Computed values

Se₄Ti₅ (I4/m, no. 87) (under 2.5 GPa pressure) was studied in hybrid DFT (HSE06), where its theoretical energy band gap equals 0.00 eV.
Within DFT (PBEsol), Au₂Ca₂GaSn₃ (Cm, no. 8) (under 0.5 GPa pressure) is found to have a theoretical energy band gap of 0.00 eV.
Within HISS, Ag₂MgSn (P4/mmm, no. 123) is found to have a theoretical energy band gap of 0.00 eV.
Fe₂Mn₂Ni₃Pd (C2/m, no. 12) was studied in PBEsol+DMFT, where its theoretical energy band gap equals 0.00 eV.
ordered Ti₅Ta₀.₅Nb₀.₅ (C2/m, no. 12) was studied in DFT (r2SCAN), where its theoretical energy band gap equals 0.00 eV.
Ga₂GeIn₂O₈ (C2/m, no. 12) was studied in revTPSS, where its theoretical energy band gap equals 1.70 eV.
Within HSE06+D3, C₆H₁₈Cl₄P₂Si (P2₁/c, no. 14) (under 2 GPa pressure) is found to have a theoretical energy band gap of 5.68 eV.
Within DD-r2SCANH, AtI₃Si (Pmn2₁, no. 31) is found to have a theoretical energy band gap of 4.37 eV.